carbon (Fd3̄m), Co substitutional by DFT-HSE06 (remark: less sure for a partly filled d or f shell; the host's gap may be too narrow; this method missed its lab check) -> ε(+1/0) − E_v 1.90 eV, E_c − ε(+1/0) 3.40 eV, ε(0/-1) − E_v 3.27 eV, E_c − ε(0/-1) 2.03 eV, ε(-1/-2) − E_v 4.51 eV, E_c − ε(-1/-2) 0.79 eV
monoclinic zirconia (P2₁/c), In-on-Zr substitution, spin state with total moment 1 μB for defect charge 0 and 0 μB for defect charge -1 by HISS (remark: the same atoms are lower as another defect; the host itself traps this carrier about as well; this method missed its lab check) -> ε(0/-1) − E_v 1.10 eV, E_c − ε(0/-1) 5.03 eV
α-gallium nitride, Sc–vacancy defect pair (Sc_Ga–V_N), spin state with total moment 1 μB for defect charge +2 and 0 μB for defect charge +1 by HISS (remark: this method missed its lab check) -> ε(+2/+1) − E_v 0.82 eV, E_c − ε(+2/+1) 3.24 eV
C on Te's site in free-standing monolayer GaTe by dielectric-dependent range-separated hybrid r²SCAN (remark: such values missed their lab check) -> ε(0/-1) − E_v 1.23 eV, E_c − ε(0/-1) 1.61 eV, defect level ε(0/-1) with respect to the vacuum level -4.86 eV, ε(-1/-2) − E_v 3.04 eV, E_c − ε(-1/-2) -0.20 eV, defect level ε(-1/-2) with respect to the vacuum level -3.05 eV
(Zr_WV_Se) pair in suspended monolayer 2H-WSe₂ by r²SCAN+rVV10 + spin-orbit coupling (remark: such values missed their lab check) -> ε(0/-1) − E_v 0.38 eV, E_c − ε(0/-1) 1.03 eV, defect level ε(0/-1) with respect to the vacuum level -4.70 eV, ε(-1/-2) − E_v 1.22 eV, E_c − ε(-1/-2) 0.19 eV, defect level ε(-1/-2) with respect to the vacuum level -3.87 eV
ordered Hf₀.₅Zr₀.₅O₂ (P2₁), Cu-on-Zr substitution, ordered alloy by G0W0@r²SCAN + r²SCAN relaxation energies (remark: less sure for a partly filled d or f shell; the host's gap may be too narrow; not converged with the cell's size; not checked against measurements) -> ε(-2/-3) − E_v 4.25 eV
rutile MgF2 (P42/mnm), interstitial Zn by DFT-HSE06 (remark: a lower state may be missing; the guest may have taken a host atom's site; the host's gap may be too narrow; this method missed its lab check) -> ε(+2/0) − E_v 6.65 eV, E_c − ε(+2/0) 2.82 eV
monoclinic HfO2 (P21/c), interstitial Mo, net spin 1 μB at charge +3 and 2 μB at charge +2, in a metastable form at charge +3 by DD-r²SCAN -> ε(+3/+2) − E_v 2.93 eV, E_c − ε(+3/+2) 3.65 eV
Si interstitial within a freestanding 2H-MoTe₂ monolayer by dielectric-dependent range-separated hybrid r²SCAN (remark: such values missed their lab check) -> ε(+1/0) − E_v 0.13 eV, E_c − ε(+1/0) 1.77 eV, defect level ε(+1/0) with respect to the vacuum level -5.27 eV
extra Ga atom in phosphosilicate glass with one P to eight Si, cell average, taking the minimum-energy configuration from each cell by HSE06 on r²SCAN geometries (remark: not checked against measurements; the glass is a bond-switching model) -> ε(+3/+1) − E_v 1.60 eV, ε(+1/0) − E_v 5.61 eV
beta-silicon nitride (P6₃/m), Ta interstitial defect by DD-RSH-CAM (remark: a lower state may be missing; spin-orbit coupling matters here, and is left out; less sure for a partly filled d or f shell; a charge may not be stable; the carriers may be the host's own; this method missed its lab check) -> ε(+4/+3) − E_v 0.23 eV, E_c − ε(+4/+3) 6.65 eV
2H-tungsten disulfide (P6₃/mmc), Cl-on-S substitution by DD-RSH-CAM (remark: this method missed its lab check) -> ε(+1/0) − E_v 1.08 eV, E_c − ε(+1/0) 0.54 eV
S on Pt's site in free-standing monolayer 1T-PtS2 by r²SCAN+rVV10 + spin-orbit coupling (remark: such values missed their lab check) -> ε(+2/+1) − E_v -0.78 eV, E_c − ε(+2/+1) 2.79 eV, defect level ε(+2/+1) with respect to the vacuum level -7.38 eV, ε(+1/0) − E_v 0.42 eV, E_c − ε(+1/0) 1.60 eV, defect level ε(+1/0) with respect to the vacuum level -6.18 eV
W_Zr in free-standing monolayer 1T-ZrSe₂ by dielectric-dependent range-separated hybrid r²SCAN (remark: such values missed their lab check) -> ε(0/-1) − E_v 0.97 eV, E_c − ε(0/-1) 0.85 eV, defect level ε(0/-1) with respect to the vacuum level -5.52 eV
vacancy of P in free-standing monolayer phosphorene by r²SCAN+rVV10 + spin-orbit coupling (remark: such values missed their lab check) -> ε(0/-1) − E_v 0.77 eV, E_c − ε(0/-1) 0.26 eV, defect level ε(0/-1) with respect to the vacuum level -4.42 eV
O on Sn's site in free-standing monolayer SnO by r²SCAN+rVV10 (remark: the same atoms are lower as another defect; such values missed their lab check) -> ε(-1/-2) − E_v 1.83 eV, E_c − ε(-1/-2) 1.59 eV, defect level ε(-1/-2) with respect to the vacuum level -4.02 eV
low quartz (silica), vanadium-on-Si substitution, lowest-energy configuration for each charge state by DD-r²SCAN (remark: not checked against measurements) -> ε(0/-1) − E_v 5.97 eV, d(E_T − E_V)/dp, 0/-1 level 36 meV/GPa, pressure coefficient of the energy separation from the (0/-1) level up to the CBM 93 meV/GPa
zinc-blende InP (F-43m), P on In's site, in its lowest form at each charge by DFT-r2SCAN -> ε(+1/0) − E_v 0.83 eV, d(E_T − E_V)/dp, +1/0 level -11 meV/GPa, pressure coefficient of the energy separation from the (+1/0) level up to the CBM 96 meV/GPa
ordered In₀.₁₂₅Al₀.₈₇₅N (Cm), Fe-on-Al substitution, atomically ordered alloy, substitution at the 2a Wyckoff site, 4 neighbouring N atoms, average site–N distance 1.91 Å by DFT-HSE06 (remark: less sure for a partly filled d or f shell; the host's gap may be too narrow; this method missed its lab check) -> ε(+1/0) − E_v 0.31 eV, E_c − ε(+1/0) 4.24 eV, ε(0/-1) − E_v 2.97 eV, E_c − ε(0/-1) 1.58 eV
zinc-blende gallium phosphide, Mo-on-Ga substitution by G0W0@r²SCAN + r²SCAN relaxation energies (remark: less sure for a partly filled d or f shell; not converged with the cell's size; not checked against measurements) -> ε(0/-1) − E_v 1.56 eV
4H-silicon carbide (P6₃mc), O–vacancy defect pair (O_C–V_Si), lowest-energy configuration for each charge state by DFT-r2SCAN (remark: not checked against measurements) -> ε(0/-1) − E_v 1.63 eV, d(E_T − E_V)/dp, 0/-1 level 3 meV/GPa, pressure coefficient of the energy separation from the (0/-1) level up to the CBM -1 meV/GPa
c-boron phosphide, Ta interstitial defect by G0W0@r²SCAN + r²SCAN relaxation energies (remark: a lower state may be missing; spin-orbit coupling matters here, and is left out; less sure for a partly filled d or f shell; a charge may not be stable; not converged with the cell's size; not checked against measurements) -> ε(+2/+1) − E_v 0.30 eV
cristobalite-like germanium diselenide (I4̄2d), H interstitial defect by r²SCAN+rVV10 with HSE06 band edges (remark: not checked against measurements) -> ε(+1/-1) − E_v 1.45 eV, E_c − ε(+1/-1) 0.92 eV
hexagonal lanthanum oxide, Bi-on-La substitution by r²SCAN with HSE06 band edges (remark: spin-orbit coupling matters here, and is left out; r2SCAN misplaces the host's 4f levels; the host's gap may be too narrow) -> ε(0/-2) − E_v 4.06 eV, E_c − ε(0/-2) 1.22 eV